crystal; system; functional; mean N–Al distance (defect N to 2 Al neighbours) [Å]; net integrated spin magnetization [μB]
α-Al2O3; N dopant on an O site adjacent to a Zr dopant on an Al site, defect charge -1, C1 point symmetry; r2SCAN meta-GGA; 1.835; 1